First-principles data

| compound | symmetry | functional | result |
|---|---|---|---|
| NaHSeO<sub>4</sub> | P2<sub>1</sub>/c | GW (G0W0@r²SCAN) | theoretical minimum vertical gap between the valence and conduction bands 7.74 eV; quasiparticle residue at the top of the valence band 0.79; quasiparticle weight at the conduction band minimum 0.85; theoretical band gap including spin-orbit coupling 7.72 eV; theoretical direct band gap with SOC 7.75 eV |
| NaBaCdAs2 | C2/m | HSE06 hybrid DFT | theoretical minimum vertical gap between the valence and conduction bands 0.57 eV; theoretical band gap including spin-orbit coupling 0.46 eV; theoretical direct band gap with SOC 0.56 eV |